## the reaction Ti(CH3)Cl3(g) + 4 Al(CH3)3(g) + 7/2 H2(g) → TiAl(s) + 3 Al(CH3)2Cl(g) + 7 CH4(g)
r2SCAN+rVV10//rev-vdW-DF2 results
remark: this method missed its lab check, putting depositions too far uphill
electronic energy change of the reaction, ΔE: -5.80 eV
free energy of reaction, ΔGr, at 200 °C and a partial pressure of 1 bar for each gas: -5.53 eV
free energy of reaction, ΔGr, at 300 °C and a partial pressure of 1 bar for each gas: -5.59 eV
free energy of reaction, ΔGr, at 400 °C and a partial pressure of 1 bar for each gas: -5.64 eV

## reaction 2 Co(CH2CHCH2)(CO)3(g) + 9 AlH3(N(CH3)3)(g) → Co2Al9(s) + 9 N(CH3)3(g) + 2 CH3CHCH2(g) + 6 CO(g) + 25/2 H2(g)
RPBE//rev-vdW-DF2 results
remark: this method missed its lab check, putting depositions too far uphill
electronic energy change of the reaction, ΔE: -2.13 eV
free energy of reaction, ΔGr, at 200 °C and a partial pressure of 1 bar for each gas: -13.92 eV
free energy of reaction, ΔGr, at 300 °C and a partial pressure of 1 bar for each gas: -16.22 eV
free energy of reaction, ΔGr, at 400 °C and a partial pressure of 1 bar for each gas: -18.52 eV

## the reaction IrCl(CO)3(g) + Al(CH3)2Cl(g) + 1/2 H2(g) → Ir(s) + Al(CH3)Cl2(g) + 3 CO(g) + CH4(g)
RPBE//rev-vdW-DF2 results
remark: this method missed its lab check, putting depositions too far uphill
electronic energy change of the reaction, ΔE: 0.36 eV
free energy of reaction, ΔGr, at 200 °C and a partial pressure of 1 bar for each gas: -1.23 eV
free energy of reaction, ΔGr, at 300 °C and a partial pressure of 1 bar for each gas: -1.54 eV
free energy of reaction, ΔGr, at 400 °C and a partial pressure of 1 bar for each gas: -1.85 eV

## reaction Ru(CH3)Cp(CO)2(g) + 6 (CH3)2NNH2(g) → Ru(s) + 6 CH3NCH2(g) + 6 HCN(g) + 2 CO(g) + 10 H2(g)
optB88-vdW//rev-vdW-DF2 results
remark: this method missed its lab check, putting depositions too far uphill
electronic energy change of the reaction, ΔE: 11.57 eV
free energy of reaction, ΔGr, at 200 °C and a partial pressure of 1 bar for each gas: -3.15 eV
free energy of reaction, ΔGr, at 300 °C and a partial pressure of 1 bar for each gas: -5.59 eV
free energy of reaction, ΔGr, at 400 °C and a partial pressure of 1 bar for each gas: -8.06 eV

## reaction 31 NiCp2(g) + 6 Si2Cl6(g) + 49 H2(g) → Ni31Si12(s) + 62 CpH(g) + 36 HCl(g)
rev-vdW-DF2 results
remark: this method missed its lab check, putting depositions too far uphill
electronic energy change of the reaction, ΔE: -23.00 eV
free energy of reaction, ΔGr, at 200 °C and a partial pressure of 1 bar for each gas: -31.51 eV
free energy of reaction, ΔGr, at 300 °C and a partial pressure of 1 bar for each gas: -34.14 eV
free energy of reaction, ΔGr, at 400 °C and a partial pressure of 1 bar for each gas: -36.49 eV

## formation of solid molybdenum from Mo(CO)6(g) and 3 O2(g) with release of 6 CO2(g)
RPBE//rev-vdW-DF2 results
remark: this method missed its lab check, putting depositions too far uphill
electronic energy change of the reaction, ΔE: -13.82 eV
free energy of reaction, ΔGr, at 200 °C and a partial pressure of 1 bar for each gas: -14.49 eV
free energy of reaction, ΔGr, at 300 °C and a partial pressure of 1 bar for each gas: -14.65 eV
free energy of reaction, ΔGr, at 400 °C and a partial pressure of 1 bar for each gas: -14.82 eV

## the reaction Rh(hfac)(CO)2(g) + 11/2 H2(g) → Rh(s) + CF3CHO(g) + 3 CO(g) + 2 CH4(g) + 3 HF(g), hfac: hexafluoroacetylacetonate
r2SCAN+rVV10//rev-vdW-DF2 results
remark: this method missed its lab check, putting depositions too far uphill
electronic energy change of the reaction, ΔE: -1.03 eV
free energy of reaction, ΔGr, at 200 °C and a partial pressure of 1 bar for each gas: -2.96 eV
free energy of reaction, ΔGr, at 300 °C and a partial pressure of 1 bar for each gas: -3.47 eV
free energy of reaction, ΔGr, at 400 °C and a partial pressure of 1 bar for each gas: -3.96 eV

## reaction 8 Al(CH3CH(CH2)CH3)3(g) + TaI5(g) → Al3Ta(s) + 5 Al(CH3CH(CH2)CH3)2I(g) + 14 CH3C(CH2)CH3(g) + 7 H2(g)
optB88-vdW//rev-vdW-DF2 results
remark: this method missed its lab check, putting depositions too far uphill
electronic energy change of the reaction, ΔE: 6.98 eV
free energy of reaction, ΔGr, at 200 °C and a partial pressure of 1 bar for each gas: -7.19 eV
free energy of reaction, ΔGr, at 300 °C and a partial pressure of 1 bar for each gas: -9.72 eV
free energy of reaction, ΔGr, at 400 °C and a partial pressure of 1 bar for each gas: -12.27 eV

## reaction MoF5(g) + 13/2 SiH2I2(g) → MoSi2(s) + 5/4 SiF4(g) + 13/4 SiI4(g) + 13/2 H2(g)
RPBE//rev-vdW-DF2 results
remark: this method missed its lab check, putting depositions too far uphill
electronic energy change of the reaction, ΔE: -6.09 eV
free energy of reaction, ΔGr, at 200 °C and a partial pressure of 1 bar for each gas: -7.07 eV
free energy of reaction, ΔGr, at 300 °C and a partial pressure of 1 bar for each gas: -7.24 eV
free energy of reaction, ΔGr, at 400 °C and a partial pressure of 1 bar for each gas: -7.42 eV

## reaction Ru(dmbd)(CO)3(g) → Ru(s) + 5 C(s) + 3/2 CO2(g) + 5/2 CH4(g), dmbd: 2,3-dimethylbutadiene
r2SCAN+rVV10//rev-vdW-DF2 results
remark: this method missed its lab check, putting depositions too far uphill
electronic energy change of the reaction, ΔE: -3.36 eV
free energy of reaction, ΔGr, at 200 °C and a partial pressure of 1 bar for each gas: -5.02 eV
free energy of reaction, ΔGr, at 300 °C and a partial pressure of 1 bar for each gas: -5.33 eV
free energy of reaction, ΔGr, at 400 °C and a partial pressure of 1 bar for each gas: -5.63 eV

## reaction IrH(PF3)4(g) + SiHCl3(g) + 1/2 H2(g) → IrSi(s) + 4 PF3(g) + 3 HCl(g)
rev-vdW-DF2 results
remark: this method missed its lab check, putting depositions too far uphill
electronic energy change of the reaction, ΔE: 2.89 eV
free energy of reaction, ΔGr, at 200 °C and a partial pressure of 1 bar for each gas: -0.67 eV
free energy of reaction, ΔGr, at 300 °C and a partial pressure of 1 bar for each gas: -1.35 eV
free energy of reaction, ΔGr, at 400 °C and a partial pressure of 1 bar for each gas: -2.02 eV

## the reaction 2 Ru(CO)5(g) + 9 SiH2Cl2(g) → Ru2Si3(s) + 6 SiHCl3(g) + 10 CO(g) + 6 H2(g)
r2SCAN+rVV10//rev-vdW-DF2 results
remark: this method missed its lab check, putting depositions too far uphill
electronic energy change of the reaction, ΔE: 3.33 eV
free energy of reaction, ΔGr, at 200 °C and a partial pressure of 1 bar for each gas: -3.72 eV
free energy of reaction, ΔGr, at 300 °C and a partial pressure of 1 bar for each gas: -5.04 eV
free energy of reaction, ΔGr, at 400 °C and a partial pressure of 1 bar for each gas: -6.35 eV

## reaction NiCp(NO)(g) + 2 SiH3N(CH3)2(g) → NiSi2(s) + 2 CH3NCH2(g) + 2 C2H2(g) + CO(g) + 9/2 H2(g) + 1/2 N2(g)
optB88-vdW//rev-vdW-DF2 results
remark: this method missed its lab check, putting depositions too far uphill
electronic energy change of the reaction, ΔE: 4.96 eV
free energy of reaction, ΔGr, at 200 °C and a partial pressure of 1 bar for each gas: -0.39 eV
free energy of reaction, ΔGr, at 300 °C and a partial pressure of 1 bar for each gas: -1.34 eV
free energy of reaction, ΔGr, at 400 °C and a partial pressure of 1 bar for each gas: -2.30 eV

## the reaction Ta(CH3O)5(g) + Si2H6(g) → TaSi2(s) + 5 CO(g) + 21/2 H2(g)
optB88-vdW//rev-vdW-DF2 results
remark: this method missed its lab check, putting depositions too far uphill
electronic energy change of the reaction, ΔE: 10.16 eV
free energy of reaction, ΔGr, at 200 °C and a partial pressure of 1 bar for each gas: 0.16 eV
free energy of reaction, ΔGr, at 300 °C and a partial pressure of 1 bar for each gas: -1.51 eV
free energy of reaction, ΔGr, at 400 °C and a partial pressure of 1 bar for each gas: -3.19 eV

## reaction PtCl2(CO)2(g) + Si2H6(g) → PtSi(s) + SiCl2(g) + 2 CO(g) + 3 H2(g)
RPBE//rev-vdW-DF2 results
remark: this method missed its lab check, putting depositions too far uphill
electronic energy change of the reaction, ΔE: -0.25 eV
free energy of reaction, ΔGr, at 200 °C and a partial pressure of 1 bar for each gas: -2.86 eV
free energy of reaction, ΔGr, at 300 °C and a partial pressure of 1 bar for each gas: -3.34 eV
free energy of reaction, ΔGr, at 400 °C and a partial pressure of 1 bar for each gas: -3.83 eV

## reaction 1/2 [RhCl(PF3)2]2(g) + 3/2 SiH2Cl2(g) → RhSi(s) + 2 PF3(g) + 1/2 SiCl2(g) + 3 HCl(g)
RPBE//rev-vdW-DF2 results
remark: this method missed its lab check, putting depositions too far uphill
electronic energy change of the reaction, ΔE: 1.42 eV
free energy of reaction, ΔGr, at 200 °C and a partial pressure of 1 bar for each gas: -1.21 eV
free energy of reaction, ΔGr, at 300 °C and a partial pressure of 1 bar for each gas: -1.70 eV
free energy of reaction, ΔGr, at 400 °C and a partial pressure of 1 bar for each gas: -2.20 eV